DFT results

zinc-blende ZnS (#216), point defect Co_{i} | DFT (r2SCAN) (remark: a lower state may be missing) | unpaired-electron count n_unp at a net charge of +2 3 | unpaired-electron count n_unp at a net charge of +1 2 | unpaired-electron count n_unp at a net charge of 0 1 | unpaired-electron count n_unp at a net charge of -1 0.0 | Co site-projected magnetic moment inside the PAW augmentation sphere, defect charge +2 2.33 μB | Co site-projected magnetic moment inside the PAW augmentation sphere, defect charge +1 1.86 μB
Zn2SnO4 (P4122), Ga on Sn's site | DFT (r2SCAN) | unpaired-electron count n_unp at a net charge of +1 0.0 | unpaired-electron count n_unp at a net charge of 0 1 | unpaired-electron count n_unp at a net charge of -1 0.0 | Ga site-projected magnetic moment inside the PAW augmentation sphere, defect charge 0 -0.01 μB
ordered Ga0.5Al0.5Sb (#115), point defect Fe_{Al}, chemically ordered alloy | r2SCAN+rVV10 | unpaired-electron count n_unp at a net charge of 0 5 | unpaired-electron count n_unp at a net charge of -1 4 | Fe site-projected magnetic moment inside the PAW augmentation sphere, defect charge 0 3.47 μB | Fe site-projected magnetic moment inside the PAW augmentation sphere, defect charge -1 3.22 μB
ordered ZnSe0.25S0.75 (#215), point defect Te_{S}, chemically ordered alloy | DFT (r2SCAN) | unpaired-electron count n_unp at a net charge of +1 1 | unpaired-electron count n_unp at a net charge of 0 0.0
Si2CN4 (#41), point defect Ir_{C} | DFT (r2SCAN) (remark: the spin is unsure) | unpaired-electron count n_unp at a net charge of +2 1 | unpaired-electron count n_unp at a net charge of +1 0.0 | unpaired-electron count n_unp at a net charge of 0 1 | unpaired-electron count n_unp at a net charge of -1 0.0 | unpaired-electron count n_unp at a net charge of -2 1 | unpaired-electron count n_unp at a net charge of -4 1
InAlP2 (P-4m2), Si on Al's site | DFT (r2SCAN) | unpaired-electron count n_unp at a net charge of +1 0.0 | unpaired-electron count n_unp at a net charge of 0 1
ordered Hf0.5Zr0.5O2 (#2), point defect Mn_{Hf}, chemically ordered alloy | DFT (r2SCAN) | unpaired-electron count n_unp at a net charge of +2 1 | unpaired-electron count n_unp at a net charge of +1 2 | unpaired-electron count n_unp at a net charge of 0 3 | unpaired-electron count n_unp at a net charge of -1 4 | unpaired-electron count n_unp at a net charge of -2 5 | Mn site-projected magnetic moment inside the PAW augmentation sphere, defect charge +2 2.58 μB
In3AlAs4 (P-43m), vanadium (V, which isn't a vacancy) on In's site, an ordered alloy | r2SCAN+rVV10 | unpaired-electron count n_unp at a net charge of +1 1 | unpaired-electron count n_unp at a net charge of 0 2 | V site-projected magnetic moment inside the PAW augmentation sphere, defect charge +1 1.40 μB | V site-projected magnetic moment inside the PAW augmentation sphere, defect charge 0 1.95 μB